Simulation summary

LiLuOS (P4/nmm, no. 129) by r2SCAN+rVV10 -> net spin moment 0.00 μB per atom
CsSnIBr2 (P4/mbm) by r2SCAN+rVV10 -> net spin moment 0.00 μB per atom
CsBr2F (P21/m) by r2SCAN+rVV10 -> net spin moment 0.00 μB per atom
Os6GaB3 (P63/mmc, no. 194) by r²SCAN -> net spin moment 0.00 μB per atom
Sb2Se2S (P21/m, no. 11) by r²SCAN -> net spin moment 0.00 μB per atom
Lu3GeB (Pm-3m, no. 221) by r²SCAN -> net spin moment 0.00 μB per atom
KAuSe (Cmcm, no. 63) by HSE06+D3 -> net spin moment 0.00 μB per atom
NaHfReH6 (F-43m, no. 216) by r²SCAN -> net spin moment 0.00 μB per atom
Li2CoSiO4 (P1, no. 1) by r2SCAN+U -> net spin moment 0.00 μB per atom
B11 TiAu (P4/nmm, no. 129) by GGA-PBE -> net spin moment 0.00 μB per atom
ScCr2ZrF12 (P1) by r2SCAN+U -> net spin moment 0.44 μB per atom
Ti2Ta3N6 (C2/m, no. 12) by r²SCAN -> net spin moment 0.00 μB per atom
Mg2Rh3Bi (Immm) by r²SCAN -> net spin moment 0.00 μB per atom
CaBeF4 (I41/a) by r²SCAN -> net spin moment 0.00 μB per atom
LuHfN2Br (R-3m) by r2SCAN+rVV10 -> net spin moment 0.00 μB per atom
TiMnFe (Cmcm) by GGA-PBE -> net spin moment 0.00 μB per atom
Ho5In3 (P4/mbm, no. 127) by r²SCAN (remark: 4f moments left out; the magnetic order is undecided) -> net spin moment 0.09 μB per atom
Na2SrCdAs2 (Pmc21) by r2SCAN+rVV10 -> net spin moment 0.00 μB per atom
Be3Ga2B2S9 (P1, no. 1) by r²SCAN -> net spin moment 0.00 μB per atom
P14Se6 (P1, no. 1) by r2SCAN+D4 -> net spin moment 0.00 μB per atom
Be3WN4 (Pmn21, no. 31) by r²SCAN -> net spin moment 0.00 μB per atom
Na2BrCl3 (C2/m, no. 12) by r²SCAN -> net spin moment 0.00 μB per atom
KSr2Ga6 (P6/mmm, no. 191) by r²SCAN -> net spin moment 0.00 μB per atom
Ti6Sn5 (P63/mmc) by r²SCAN (remark: the magnetic order is undecided) -> net spin moment 0.00 μB per atom
RbLuBr4 (Cmc21, no. 36) by GGA-PBE -> net spin moment 0.00 μB per atom
PmRe4Si2 (Cmmm, no. 65) by r²SCAN (remark: 4f moments left out) -> net spin moment 0.00 μB per atom
TaNi4Ir4Si (P-4m2) by r²SCAN -> net spin moment 0.00 μB per atom
BaPb(CO3)2 (P-1, no. 2) by r2SCAN+rVV10 -> net spin moment 0.00 μB per atom
ThFe2B2 (Fddd, no. 70) by r²SCAN -> net spin moment 0.00 μB per atom
Ni3Cl8 (P-3m1, no. 164) by r²SCAN -> net spin moment 0.00 μB per atom
TaRe (Fd-3m, no. 227) by r²SCAN -> net spin moment 0.00 μB per atom
UAlSi (P6/mmm, no. 191) by r²SCAN -> net spin moment 0.00 μB per atom